DFT results

| compound | symmetry | system | method | remark | result |
|---|---|---|---|---|---|
| Ag2 In1 | - | (101) film, parent-cubic {610} orientation, with a thickness of about 8 Å | r2SCAN | - | DOS near E_F (about ±0.2 eV) 0.352 states/eV per atom |
| C1 Mn3 Zn1 | Pm-3m, No. 221 | - | PBEsol+DMFT | - | largest long-lived d-shell local moment in the paramagnetic state 1.657 μB; largest instantaneous d-electron local moment 2.474 μB |
| N5 Ti2 V2 Zr1 | I4/mmm, No. 139 | (110) surface, thickness t = 8.5 Å | vdW-DF-cx | - | vacuum work function 2.9 eV |
| K1 P2 Rh2 | I4/mmm, No. 139 | (101) surface, thickness t = 3.7 Å | r²SCAN+SOC | doubtful | vacuum work function 4.2 eV |
| O8 Ti1 V3 | C222, No. 21 | - | HLE17 | - | total magnetic moment per atom 0.2 μB/atom |
| ScInAl4N6 | Cm | - | PBEsol | - | calculated band gap 2.4 eV |
| N2 Na1 Ta1 | I-42d, No. 122 | (110) surface, thickness t = 3.8 Å | r²SCAN+D3(BJ)-ATM | - | conduction band minimum below the vacuum level 2.8 eV |
| Ag1 Hg2 In1 S4 | Cm, No. 8 | - | PET-MAD-S 1.6+D3(BJ) (machine-learned potential) | without LO-TO splitting | highest optical phonon frequency at Γ 317 cm⁻¹ |
| S3 Te1 W2 | - | vanadium replacing W (next to 5 S and 1 Te) in a sheet, substituted fraction x = 1/12 | r2SCAN | doubtful | ionization potential (IP) 5.8 eV |
| Ba4Al5 | P63/mmc | - | AM05 | - | calculated E_LUMO − E_HOMO 0.000 eV |
| Ge1 Mo1 O2 | R-3m, No. 166 | (11-20) surface, thickness t = 4.2 Å | HSE06 | doubtful | DOS near E_F (about ±0.2 eV) 0.277 states/eV per atom |
| BaMg2Au | R3m | (11-20) surface, 9.6 Å film | r²SCAN+SOC | - | DOS near E_F (about ±0.2 eV) 0.739 states/eV per atom |
| Cd2 O4 Ti1 | P4_322, No. 95 | - | HLE17 | - | median optical transition energy E_med 5.972 eV |
| NbSn2 | I4/mmm | (001) surface, 18.5 Å film | SOGGA | doubtful: it includes the strain energy of another functional's geometry | E_surf 1.3 J/m2 |
| Mo3 Te8 V1 | P-6m2, No. 187 | neutral Mo-site vacancy (v_{Mo}) (site 1 of 2), 36 atoms per supercell, pure elements as reference | rVV10 | doubtful | ΔE_f 3.1 eV |
| Ca1 O6 Sr5 | C2/m, No. 12 | (010) surface, thickness t = 5.4 Å | LDA | doubtful: it includes the strain energy of another functional's geometry | E_surf 1.5 J/m2 |
| Au1 Cu4 | I4/mmm, No. 139 | - | PET-MAD-S 1.6 (machine-learned potential) | - | V/N 13 Å³ per atom |
| N1 Ta1 W1 | P31m, No. 157 | neutral N-site vacancy (V_{N}) (site 1 of 2), 27 atoms per supercell, pure elements as reference | LAK | doubtful: it includes the strain energy of another functional's geometry | ΔE_f 1.2 eV |
| Au2 Ca1 Ga2 Sr1 | C2/m, No. 12 | - | PBEsol | - | unit cell dimension a 7.876 Å; unit-cell parameter b 4.549 Å; lattice parameter c 7.532 Å; mass density 8.137 g/cm3; average distance from each atom to its closest neighbor 2.828 Å; average distance between Sr and its 14 nearest neighbours 3.441 Å |
| Al1 Cu3 | P3m1, No. 156 | Ga replacing Al (Ga_{Al}) (site 1 of 2), 25% Ga-doped | HSE12s | doubtful: the k-mesh, or the interpolation on it, may be too coarse | DOS near E_F (about ±0.4 eV) 0.256 states/eV per atom |
| Co2 Fe1 Ni4 | R3m, No. 160 | (11-20) surface, thickness t = 4.9 Å | r2SCAN | - | total magnetic moment per atom 1.4 μB/atom |
| Al2 As5 Ga6 N3 | P1, No. 1 | P replacing N (P_{N}) (site 2 of 3), substituted fraction x = 1/6 | BLYP+D3 | doubtful: it includes the strain energy of another functional's geometry | substitution energy 0.1 eV |
| Ga3 Pd1 Sr2 | P-6m2, No. 187 | (11-20) surface, thickness t = 4.3 Å | HSE06 | doubtful | DOS near E_F (about ±0.2 eV) 0.389 states/eV per atom |
| In1 S6 Ti3 | R-3, No. 148 | neutral Ti-site vacancy (V_{Ti}) (site 1 of 2), 40 atoms per supercell, pure elements as reference | PBEsol | - | ΔE_f 5.3 eV |
| V2WSi5Ge | C2 | - | r2SCAN | - | V/N 13 Å³ per atom |
| Ti3Ga | Pmmn | (001) surface, 10.2 Å film | r2SCAN | - | E_surf 1.9 J/m2 |
| K1 Sb1 Zn1 | P6_3/mmc, No. 194 | (11-20) surface, thickness t = 4.5 Å | PBEsol | - | E_surf 0.5 J/m2 |
| Cd2 Se1 Te5 Zn4 | P1, No. 1 | Sb replacing Zn (Sb_{Zn}) (site 1 of 4), substituted fraction x = 1/8 | HSE06 | - | substitution energy 2.7 eV |
| Ag1 O2 Sr1 | C2/m, No. 12 | (110) surface, thickness t = 20.0 Å | r2SCAN | - | E_surf 1.4 J/m2 |
| Zn7Al | I4/mmm | (100) surface, 9.7 Å film | r2SCAN | - | DOS near E_F (about ±0.2 eV) 0.336 states/eV per atom |
| Pb2 Sr1 Te3 | P-3m1, No. 164 | neutral Sr antisite on the Pb site (Sr_{Pb}), 24 atoms per supercell, pure elements as reference | MACE-MPA-0 (machine-learned potential) | - | ΔE_f -2.7 eV |
| Co4 Ga4 Hf4 Ir3 Rh1 | P-43m, No. 215 | - | r2SCAN | doubtful: it includes the strain energy of another functional's geometry | E_f -0.7 eV per atom |